DFT results

Task: estimate the r²SCAN+rVV10 result for C18H30CdN4O6S2 (No. 2).
Answer: single-crystal elastic constant C45 -0.3 GPa, single-crystal elastic constant C46 -0.6 GPa and single-crystal elastic constant C56 0.6 GPa

Task: estimate the r2SCAN result for CaRh4Ge2 (No. 136).
Answer: single-crystal elastic constant C11 203 GPa, single-crystal elastic constant C12 150 GPa, single-crystal elastic constant C13 130 GPa, single-crystal elastic constant C33 271 GPa, single-crystal elastic constant C44 71.9 GPa and single-crystal elastic constant C66 102 GPa